At the HSE06+D3 level, rhombohedral PbZnTe2 [No. 160] shows a length of lattice vector a of 4.350 Å, a c-axis lattice parameter of 25.73 Å, a density ρ of 6.235 g/cm³, an avg. NN distance rNN of 2.772 Å, a minimum first-shell coordination distance d_min of Zn of 2.575 Å and a distance from zinc to the furthest atom in its first coordination sphere of 2.960 Å. According to HSE06 hybrid DFT, orthorhombic SrMgF4 [No. 63] has a length of lattice vector a of 4.038 Å, a b-axis lattice constant of 14.81 Å, a c-axis lattice parameter of 5.540 Å, a density ρ of 3.766 g/cm³ and an avg. NN distance rNN of 2.049 Å. Measurements on SrMgF4 (Cmcm) find a density of 3.9 g/cm³ (X-ray density, X-ray powder diffraction). According to r2SCAN meta-GGA, hexagonal YSiGe [No. 194] has a length of lattice vector a of 4.230 Å, a c-axis lattice parameter of 7.889 Å, a density ρ of 5.151 g/cm³ and an avg. NN distance rNN of 2.675 Å. According to r2SCAN meta-GGA, MgTiAg4 [Cmmm] (-0.75% uniaxial strain along [100]) has a length of lattice vector a of 4.770 Å, a b-axis lattice constant of 8.887 Å, a c-axis lattice parameter of 4.823 Å, a density ρ of 8.181 g/cm³, an avg. NN distance rNN of 2.796 Å and a minimum first-shell coordination distance d_min of Ag of 2.790 Å. According to r2SCAN meta-GGA, monoclinic Hf2Co7 [No. 12] (remark: doubtful) has a length of lattice vector a of 4.656 Å, a b-axis lattice constant of 8.193 Å, a c-axis lattice parameter of 6.299 Å and an avg. NN distance rNN of 2.448 Å. At the r2SCAN meta-GGA level, tetragonal Sr2OTe [No. 129] shows a length of lattice vector a of 4.790 Å, a c-axis lattice parameter of 9.544 Å, a density ρ of 4.835 g/cm³ and an avg. NN distance rNN of 2.662 Å. According to r2SCAN+rVV10, orthorhombic SiTe [No. 36] has a length of lattice vector a of 3.842 Å, a c-axis lattice parameter of 4.066 Å, a density ρ of 4.498 g/cm³, an avg. NN distance rNN of 2.454 Å, a minimum first-shell coordination distance d_min of Te of 2.539 Å and a distance from tellurium to the furthest atom in its first coordination sphere of 2.539 Å. At the HSE06 hybrid DFT level, AgGaS2 [P3m1] shows a length of lattice vector a of 3.576 Å, a c-axis lattice parameter of 6.856 Å, a density ρ of 5.288 g/cm³, an avg. NN distance rNN of 2.446 Å, a minimum first-shell coordination distance d_min of Ag of 2.440 Å and a distance from silver to the furthest atom in its first coordination sphere of 2.690 Å. Experiment gives AgGaS2 (chalcopyrite, I-42d) a density of 4.7 g/cm³ (298 K). At the HSE06+D3 level, rhombohedral Sb2Se2Te [No. 166] (at 2 GPa) shows a length of lattice vector a of 4.050 Å, a c-axis lattice parameter of 28.63 Å, a density ρ of 6.480 g/cm³, an avg. NN distance rNN of 2.838 Å, a minimum first-shell coordination distance d_min of Te of 3.098 Å and a distance from tellurium to the furthest atom in its first coordination sphere of 3.098 Å. In the lab, Sb2Se2Te (hexagonal, R-3m) at ambient pressure shows a = 4.12, c = 29.5 Å (single crystal, approximate, end of single-phase solid solution range). At the r2SCAN meta-GGA level, monoclinic ordered Y3Sc0.5Ga0.5N4 [No. 10] (+1.5% isotropic strain within the (001) plane) shows a length of lattice vector a of 5.997 Å, a b-axis lattice constant of 3.422 Å, a c-axis lattice parameter of 11.03 Å, a density ρ of 5.653 g/cm³, an avg. NN distance rNN of 2.372 Å and a minimum first-shell coordination distance d_min of Sc of 2.312 Å. At the r2SCAN meta-GGA level, tetragonal Ti8Fe6IrPt [No. 139] shows a length of lattice vector a of 4.152 Å, a c-axis lattice parameter of 24.72 Å, a density ρ of 8.613 g/cm³, an avg. NN distance rNN of 2.558 Å, a minimum first-shell coordination distance d_min of Fe of 2.529 Å and a distance from iron to the furthest atom in its first coordination sphere of 2.569 Å. According to r2SCAN meta-GGA, hexagonal KYO2 [No. 194] has a length of lattice vector a of 3.452 Å, a c-axis lattice parameter of 12.43 Å, a density ρ of 4.141 g/cm³ and an avg. NN distance rNN of 2.425 Å.